Simulation summary

formula  symmetry  method  result
HfGaKCl$_{6}$  #163  r2SCAN+rVV10  EFG tensor eigenvalue V$_{zz}$ for Cl 7.22 ×10²¹ V/m²; η$_{Q}$(Cl) 0.43; unsigned quadrupole coupling constant (QCC) of Cl 14.3 MHz; Cl NQR frequency ν$_{NQR}$ (highest line) 7.35 MHz
C6H10N8O12Sr  C2/c  r2SCAN+rVV10  CBM effective mass 13.00 m₀